Calculated properties

We ran r²SCAN+rVV10 on rescaled PBEsol geometries on a step running parallel to [011] on Al-terminated (100) terraces of RuAl in Pm-3m (unreconstructed, one layer high, from the vicinal (2 -1 1) surface with terraces 4.2 Å wide, third lowest-energy edge termination in PBEsol at midway chemical potentials, whose least coordinated atom is Ru with 8 neighbours, with 1 fewer Al atom per period than the crystal and its terraces would have) (remark: run without spin, though a magnetic state lies lower; such dipoles came out smaller than the few measured ones) and found that its step dipole moment per period (positive if it lowers the work function) is -0.823 D.

When Pt on Zn's site in wurtzite ZnO in P63mc (charge +1, spin 1/2, about Cs symmetry, nucleus: O with 3 Zn at 1.96 to 1.98 Å and 1 Pt at 2.21 Å, 2.21 Å from the atom with the most spin) is calculated with PBEsol on HSE06 geometries, the isotropic ¹⁷O hyperfine coupling a is -101 MHz, the axial ¹⁷O hyperfine coupling b (A∥ = a + 2b) is -33.2 MHz, the quadrupole coupling eQVzz/h of ¹⁷O is -4.40 MHz and the net spin on the atom (in its Voronoi cell) is 0.215 electrons.

When Br⁻ production by DEA to gas-phase HfCl2Br with HfCl2 as the neutral fragment is calculated with ωB97M-V//ωB97X-D3(BJ) (remark: not checked against measurements), the thermochemical threshold energy at 0 K is 1.04 eV.

We ran transition-state theory on optB88-vdW//r²SCAN+rVV10 on the reaction HfCp(NMe2)3 → C11H22HfN3* + H* (by C-H scission; HfCp(NMe2)3 = (cyclopentadienyl)tris(dimethylamido)hafnium) at a full inhibitor layer of octylphosphonic acid (bound by OctPO3H2 → PC8H18O3* + ½ H2; 5.4 per nm²), less one molecule per cell, on clean tungsten (110) surface (1.48 nm² cell, gas at 10 Pa) (remark: not checked against measurements; a surface atom is drawn up, over an unknown barrier; from a constrained structure, not a true saddle; the final products' energy is unknown; the reference layer relaxed to a lower form; with estimated vibrations) and found that its log10 of the net rate per site in s⁻¹, ignoring competing reactions (150 °C) is -96.1, its log10 of the net rate per site in s⁻¹, ignoring competing reactions (250 °C) is -79.1 and its log10 of the net rate per site in s⁻¹, ignoring competing reactions (350 °C) is -67.5.

We ran HSE06 + Boltzmann transport with a constant mean free path on LaZn4 in Cmcm (r2SCAN structure, axes c < a < b) (remark: the same calculation in r2SCAN missed its lab check) and found that its ordinary weak-field Hall coefficient at 295 K (negative if electron-like) (field along a) is 1.62 ×10⁻¹⁰ m³/C, its ordinary weak-field Hall coefficient at 295 K (negative if electron-like) (field along b) is -1.02 ×10⁻¹⁰ m³/C, its ordinary weak-field Hall coefficient at 295 K (negative if electron-like) (field along c) is -0.706 ×10⁻¹⁰ m³/C and its ordinary weak-field Hall coefficient at 295 K (negative if electron-like) (averaged over directions) is -0.032 ×10⁻¹⁰ m³/C.

We ran r²SCAN-D4//ωB97X-D3(BJ) on the gas-phase dissociative electron attachment e⁻ + AlMe2(NH2) → AlMe(NH2) + CH3⁻ (remark: not checked against measurements) and found that its thermochemical threshold energy at 0 K is 3.42 eV.

We ran PBEsol on HSE06 geometries on Ni(Si) in diamond cubic Si in Fd-3m (charge +1, spin 1/2, about C3v symmetry, nucleus: Si with 4 Si at 2.35 to 2.37 Å, 3.92 Å from the atom with the most spin, mean of 3 alike) (remark: sensitive to the k-mesh) and found that its net spin on the atom (in its Voronoi cell) is 0.032 electrons.

When the dication [Ni(NH2OH)(H2O)5]²⁺ in water (octahedral, triplet, ligand bound by 1 amine N, protonated at O on N; ligand, in any protonation state: hydroxylamine) is calculated with B3LYP-D4/C-PCM with no outer waters, the highest harmonic wavenumber is 3825 cm-1.

When Ir on In's site in bixbyite In2O3 in Ia-3 (in its lowest form at each charge) is calculated with HSE (remark: not checked against measurements), the lowest principal value of the elastic dipole (positive if it expands the crystal) (charge 0) is -7.5 eV, the middle principal value of the elastic dipole (positive if it expands the crystal) (charge 0) is -5.4 eV and the highest principal value of the elastic dipole (positive if it expands the crystal) (charge 0) is -5.4 eV.

We ran transition-state theory on rev-vdW-DF2//r²SCAN+rVV10 on the ligand transfer O* + SF4 → O-SF3* + F*, which hands F to a top W atom (originally bonded to 5 O) on clean m-WO3(001) (1.08 nm² cell) (remark: not checked against measurements; a higher saddle may lie on the way; a lower path may exist) and found that its log10 of the rate of crossing the barrier in s⁻¹ (from the gas at 1 Torr, per free site, 150 °C) is -5.7, its log10 of the rate of crossing the barrier in s⁻¹ (from the gas at 1 Torr, per free site, 250 °C) is -4.6, its log10 of the rate of crossing the barrier in s⁻¹ (from the gas at 1 Torr, per free site, 350 °C) is -3.8, its log10 of the rate constant of crossing the barrier in s⁻¹ (from the adsorbed state, 150 °C) is -2.0, its log10 of the rate constant of crossing the barrier in s⁻¹ (from the adsorbed state, 250 °C) is 0.7 and its log10 of the rate constant of crossing the barrier in s⁻¹ (from the adsorbed state, 350 °C) is 2.6.

We ran rev-vdW-DF2//PBE0-D3(BJ) on the gas-phase reaction Al(N(CH3)2)2(CH3) → AlH(N(CH3)2)(CH3) + CH3NCH2 (remark: the same calculation in ωB97M-V missed its lab check on main-group barriers; the saddle lies below the separated products) and found that its activation enthalpy at 298 K (one step) is 153.0 kJ/mol.

When an isolated pair of neutral P and Mo atoms (lowest electronic state found) is calculated with scalar-relativistic r²SCAN, the highest occupied orbital energy (1.1 Å apart) is -3.49 eV, the highest occupied orbital energy (1.2 Å apart) is -3.23 eV, the highest occupied orbital energy (1.3 Å apart) is -3.70 eV, the highest occupied orbital energy (1.4 Å apart) is -4.00 eV, the highest occupied orbital energy (1.5 Å apart) is -4.31 eV and the highest occupied orbital energy (1.6 Å apart) is -4.55 eV.